Calculated properties

- Mo, (111) surface, 4.5 Å slab: DFT (r2SCAN) (remark: doubtful: it includes the strain energy of another functional's geometry) E_surf 3.15 J/m^2; vs experiment: Mo (Im-3m): mean surface energy = 1.96 J/m² (at melting point)
- CuOsZr2 (space group No. 123), (110) surface, 4.6 Å slab: MACE-MPA-0 (machine-learned potential) E_surf 1.54 J/m^2
- Al5GaN6 (space group No. 157), (10-10) surface, 9.4 Å slab: DFT-PBEsol E_surf 2.44 J/m^2
- AlY2ScO6 (space group No. 187), (11-20) surface, 5.3 Å slab: DFT-PBE E_surf 1.12 J/m^2
- NbTiN2 (space group No. 156), (11-20) surface, 9.6 Å slab: DFT-PBEsol (remark: doubtful: it includes the strain energy of another functional's geometry) E_surf 1.61 J/m^2
- Fe2C (space group Pnnm), (001) surface, 4.2 Å film: CHGNet 0.3.0 (machine-learned potential) E_surf 1.93 J/m^2
- θ-TaN (space group P-6m2), (11-20) surface, 13.3 Å film: PET-OMat-S (machine-learned potential) E_surf 2.58 J/m^2
- GaInP2 (space group No. 156), (11-20) surface, 8.0 Å slab: PBEsol+D3(BJ) (remark: doubtful: it includes the strain energy of another functional's geometry) E_surf 0.93 J/m^2
- HgZnO2 (space group Cmmm), (110) surface, 6.1 Å film: PBE+D4 (remark: doubtful: it includes the strain energy of another functional's geometry) E_surf 0.43 J/m^2
- Tl2TiF6 (space group P-3m1), (11-20) surface, 11.8 Å film: PET-MAD-S 1.6 (machine-learned potential) E_surf 0.25 J/m^2
- InGaSb2 (space group No. 156), (11-20) surface, 6.8 Å slab: DFT-PBE E_surf 0.34 J/m^2
- Al3Ga2P4As (space group No. 8), (010) surface, 3.9 Å slab: DFT-PBEsol E_surf 0.73 J/m^2
- Sn2GeSeTe2 (space group No. 156), (11-20) surface, 4.3 Å slab: DFT-PBEsol (remark: doubtful: it includes the strain energy of another functional's geometry) E_surf 0.27 J/m^2
- WTaO4 (space group No. 65), (010) surface, 3.6 Å slab: DFT (LDA) (remark: doubtful: it includes the strain energy of another functional's geometry) E_surf 1.72 J/m^2
- Pt2Si (space group No. 189), (10-10) surface, 22.5 Å slab: DFT-PBEsol E_surf 1.75 J/m^2
- WCaO4 (space group No. 88), (001) surface, 8.6 Å slab: DFT-PBE E_surf 0.41 J/m^2
- Ta2CN (space group No. 44), (100) surface, 4.5 Å slab: PET-MAD-S 1.6 (machine-learned potential) E_surf 3.37 J/m^2
- MoW5 (space group No. 65), (010) surface, 8.9 Å slab: PET-MAD-S 1.6 (machine-learned potential) E_surf 3.43 J/m^2
- CoPtOSe (space group No. 160), (11-20) surface, 9.2 Å slab: DFT-PBEsol E_surf 0.75 J/m^2
- MoW (space group No. 74), (001) surface, 13.3 Å slab: PET-OMat-S (machine-learned potential) E_surf 3.00 J/m^2
- TiZrSi2 (space group No. 26), (010) surface, 15.4 Å slab: DFT-PBEsol E_surf 2.54 J/m^2
- Nb2Se3 (space group No. 11), (010) surface, 5.2 Å slab: DFT-PBE E_surf 0.67 J/m^2
- Al2RhOs (space group No. 225), (110) surface, 4.2 Å slab: DFT-PBE (remark: doubtful: it includes the strain energy of another functional's geometry) E_surf 2.36 J/m^2
- VTiSi4 (space group No. 22), (110) surface, 4.1 Å slab: DFT-PBE E_surf 1.85 J/m^2
- zinc-blende InN, (110) surface, 10.6 Å slab: DFT-PBEsol E_surf 1.45 J/m^2
- Li2TiO3 (space group C2/c), (010) surface, 4.3 Å film: rigid-ion Morse (force field) E_surf 2.24 J/m^2
- MnP-type CrP (space group Pnma), (100) surface, 10.6 Å film: DFT (r2SCAN) (remark: doubtful: it includes the strain energy of another functional's geometry) E_surf 2.72 J/m^2
- Fe2GeSi (space group No. 4), (100) surface, 4.6 Å slab: PET-OMat-S (machine-learned potential) E_surf 1.44 J/m^2
- Cd2NF (space group No. 166), (11-20) surface, 5.2 Å slab: PET-OMat-S (machine-learned potential) E_surf 0.85 J/m^2
- GaInNAs (space group No. 156), (11-20) surface, 5.4 Å slab: RPBE (remark: doubtful: it includes the strain energy of another functional's geometry) E_surf -0.08 J/m^2
- TaYO4 (space group No. 4), (001) surface, 16.1 Å slab: DFT-PBE E_surf 1.67 J/m^2
- Al4Cu3 (space group No. 12), (100) surface, 13.1 Å slab: PET-MAD-S 1.6 (machine-learned potential) E_surf 1.11 J/m^2